Computed values

Formula & System & Theory & Remark & Result \\
\hline
HfCl$_{4}$ on hydroxylated monoclinic HfO$_{2}$(-111) with 2.3 terminal and 2.3 bridging OH per nm² & coverage 0.76 per nm², intact & RPBE-D3//r2SCAN+rVV10 & not checked against measurements; partly dissociated, with a bond stretched by over 18%; at best metastable, as a reacted form is lower in r2SCAN+rVV10; a bond of the surface opens & adsorption energy, defined as E(adsorbate/surface) − E(surface) − E(free adsorbate) -2.37 eV \\
Mo(C$_{6}$H$_{6}$)$_{2}$/a-Si$_{2}$N$_{2}$O (surface groups per nm²: 1.7 NH$_{2}$, 3.4 OH, 3.4 NH) & coverage 0.85 per nm², intact & ωB97M-V//r2SCAN+rVV10 & not checked against measurements; one small patch, and a learned potential made the glass; the surface is metastable, as it has a lower form & adsorption energy, defined as E(adsorbate/surface) − E(surface) − E(free adsorbate) -0.93 eV \\
atomic F adsorbed on N-terminated ε-TaN(10-11) & - & RPBE//rev-vdW-DF2 & the same calculation in rev-vdW-DF2 missed its lab check & energy of adsorption (negative = exothermic) -5.84 eV; formation energy ΔE$_{f}$ with respect to gaseous HF and H$_{2}$ -2.16 eV \\
H2S adsorbed on α-cristobalite SiO2(101) with 4.9 Si-CH3 per nm² & coverage 0.61 per nm², intact & CCSD(T)-corrected RPA+rSE//r2SCAN+rVV10 & not checked against measurements & adsorption energy, defined as E(adsorbate/surface) − E(surface) − E(free adsorbate) -0.21 eV \\
Ga(CH3)3/InP(110) (clean surface) & coverage 0.68 per nm², intact & ωB97M-V//r2SCAN+rVV10 & the same calculation in r2SCAN+rVV10 missed its lab check; at best metastable, as a reacted form is lower in r2SCAN+rVV10 & adsorption energy, defined as E(adsorbate/surface) − E(surface) − E(free adsorbate) -1.19 eV \\
H$_{2}$O adsorbed on a (10-15) ruthenium surface already carrying 1.8 acetylacetonate groups per square nanometer & 1.69 nm² cell, acac: acetylacetonate & rev-vdW-DF2 & this method missed its lab check on clean surfaces & energy of adsorption (negative = exothermic) -1.18 eV \\
NH3 adsorbed on β-Si3N4(0001) with 6.0 F and 6.0 NH per nm² & coverage 0.67 per nm², intact & RPA+rSE@PBEsol//r2SCAN+rVV10 & not checked against measurements & adsorption energy, defined as E(adsorbate/surface) − E(surface) − E(free adsorbate) -0.41 eV \\
PH3 adsorbed on Al-terminated RuAl(100) & - & RPBE//rev-vdW-DF2 & the same calculation in rev-vdW-DF2 missed its lab check & energy of adsorption (negative = exothermic) -0.14 eV \\
CH$_{3}$C(O)NCH$_{2}$/Ni(111) adsorption system & - & r2SCAN+rVV10//rev-vdW-DF2 & the same calculation in rev-vdW-DF2 missed its lab check & energy of adsorption (negative = exothermic) -2.64 eV; formation energy ΔE$_{f}$ with respect to gaseous CH$_{4}$, NH$_{3}$, H$_{2}$O and H$_{2}$ 2.94 eV \\
atomic S on Cl/Si(100)-(2×1) with a single Cl bonded to every dimer atom & coverage 0.85 per nm² & RPBE-D3//r2SCAN+rVV10 & not checked against measurements; a bond of the surface opens & adsorption energy, defined as E(adsorbate/surface) − E(surface) − E(free adsorbate) -3.78 eV \\
Al(CH$_{3}$)Cl$_{2}$/Cu(111) adsorption system & - & r2SCAN+rVV10//rev-vdW-DF2 & the same calculation in rev-vdW-DF2 missed its lab check & energy of adsorption (negative = exothermic) -1.59 eV; E$_{f}$ (vs. Al(s), CH$_{4}$(g), HCl(g), H$_{2}$(g)) -3.14 eV \\
surface-bound Zn(C$_{2}$H$_{5}$)(acac) on Ir(111) & acac: acetylacetonate & rev-vdW-DF2 & this method missed its lab check & energy of adsorption (negative = exothermic) -2.56 eV; E$_{f}$ (vs. Zn(s), CH$_{4}$(g), H$_{2}$O(g), H$_{2}$(g)) 4.40 eV \\
SiFI₃ adsorbed on tetragonal MoSi₂(110) with mixed Mo/Si termination & - & optB88-vdW//rev-vdW-DF2 & the same calculation in rev-vdW-DF2 missed its lab check & energy of adsorption (negative = exothermic) -3.14 eV; formation energy ΔE$_{f}$ with respect to gaseous HF, SiH$_{4}$, HI and H$_{2}$ -6.41 eV \\
Al(NMe2)3 adsorbed on amorphous Al2O3 with 7.2 OH per nm² & coverage 0.90 per nm², intact & r2SCAN+rVV10 in VASP & not checked against measurements; one small patch, and a learned potential made the glass; counts from the monomer, though the vapour can be largely dimers; the surface is metastable, as it has a lower form; at best metastable, as a reacted form is lower in r2SCAN+rVV10; a bond of the surface opens & adsorption energy, defined as E(adsorbate/surface) − E(surface) − E(free adsorbate) -2.46 eV \\
SiMe3(NMe2) adsorbed on hydroxylated rutile SnO2(110), with 4.7 terminal OH and 4.7 bridging OH per nm² & coverage 0.78 per nm², intact & r2SCAN+rVV10 & not checked against measurements; depends on the slab's thickness & adsorption energy, defined as E(adsorbate/surface) − E(surface) − E(free adsorbate) -0.79 eV \\
Ti(NMe2)4 adsorbed on AlN(0001), with NH2 on three in four of the top Al atoms and NH3 on the rest & coverage 1.00 per nm², intact & rev-vdW-DF2//r2SCAN+rVV10 & not checked against measurements; the slab has an unscreened polarization field & adsorption energy, defined as E(adsorbate/surface) − E(surface) − E(free adsorbate) -0.62 eV \\
Co(CO)$_{3}$(NO)/Si-terminated CoSi$_{2}$(111) with an O precoverage of 2.7 nm⁻² & 1.12 nm² cell & optB88-vdW//rev-vdW-DF2 & the same calculation in rev-vdW-DF2 missed its lab check on clean surfaces; the surface itself rearranges & energy of adsorption (negative = exothermic) -0.66 eV; coverage-induced change in adsorption energy from the clean surface (positive if weaker) -0.14 eV \\
MoO$_{2}$I on the (110) surface of molybdenum precovered with 10.7 oxygen atoms per nm² & 1.12 nm² cell & optB88-vdW//rev-vdW-DF2 & the same calculation in rev-vdW-DF2 missed its lab check on clean surfaces; the layer rearranges into a higher form than its reference, and a lower one may exist; the layer has a lower arrangement that the search missed & energy of adsorption (negative = exothermic) -4.08 eV \\
benzene adsorbed on bare Cu2O(111) & coverage 0.81 per nm², intact & ωB97M-V//r2SCAN+rVV10 & - & adsorption energy, defined as E(adsorbate/surface) − E(surface) − E(free adsorbate) -1.21 eV \\
Hacac adsorbed on Al/Rh-terminated RhAl(110) & Hacac: acetylacetone (enol) & optB88-vdW//rev-vdW-DF2 & the same calculation in rev-vdW-DF2 missed its lab check & energy of adsorption (negative = exothermic) -1.22 eV; energy of formation from CH$_{4}$(g), H$_{2}$O(g) and H$_{2}$(g) 4.01 eV \\
H$_{2}$Se on NH-covered TiN(111) (θ = 1 ML NH, next-layer N sites) & coverage 1.08 per nm², intact & rev-vdW-DF2 & not checked against measurements; an idealized termination & adsorption energy, defined as E(adsorbate/surface) − E(surface) − E(free adsorbate) -0.22 eV \\
Mo(NtBu)2(NMe2)2 adsorbed on hydroxylated monoclinic ZrO2(-111), with 4.5 bridging OH per nm² & coverage 0.56 per nm², intact & ωB97M-V//r2SCAN+rVV10 & not checked against measurements; a bond of the surface opens & adsorption energy, defined as E(adsorbate/surface) − E(surface) − E(free adsorbate) -2.41 eV \\
CF$_{4}$ on bare C-type (bixbyite) In$_{2}$O$_{3}$(111) & coverage 0.56 per nm², intact & r2SCAN+rVV10 & not checked against measurements & adsorption energy, defined as E(adsorbate/surface) − E(surface) − E(free adsorbate) -0.37 eV \\
Ti(CH3CH(CH3)O)4 adsorbed on Al-terminated Al3Ti(110) precovered with 5.9 CH3 per nm² & 1.87 nm² cell & r2SCAN+rVV10//rev-vdW-DF2 & the same calculation in rev-vdW-DF2 missed its lab check on clean surfaces; an adsorbed state may be short-lived & energy of adsorption (negative = exothermic) -0.80 eV \\